[PW91] cubic Na₃OCl (space group Pm3̄m), Se replacing Cl, 1 out of 8: net spin moment of the cell = 0.998 μB, largest spin moment on one atom = 0.144 μB
[r2SCAN+D3(BJ)] α-stannous oxide, 2D sheet, 2-layer-thick film: ionization potential = 4.70 eV [experimental value: SnO (P4/nmm): ionisation energy 4.65 eV (film, p-type, measured in air, photoelectron spectroscopy in air)]
[DFT-PBEsol] delafossite AgAlO2 (space group R-3m), neutral O vacancy, 28-atom cell, from the pure elements (remark: doubtful: it includes the strain energy of another functional's geometry): formation energy = 4.98 eV
[DFT-PBEsol] B19 PtTi (space group Pmma), (100) surface plane, thickness t = 11.6 Å: work function = 4.35 eV
[PW91] tetragonal Cu₃PdAs₂ (space group P4̄m2) (remark: doubtful: it includes the strain energy of another functional's geometry): formation energy = 0.04 eV per atom
[DFT (LDA)] Ag2CuSn (space group Pmm2), Ga substituting for Sn (site 1 of 2), 12.5% Ga: density of states within about 0.4 eV of the Fermi level = 0.250 states/eV per atom
[DFT (r2SCAN)] In5Sn (space group R32), neutral O interstitial, under +2% of biaxial strain in the (0001) plane, 24-atom cell: density of states within about 0.4 eV of the Fermi level = 0.456 states/eV per atom
[DFT-PBEsol] GeSi3C3Sn (space group P3m1): formation energy = 0.38 eV per atom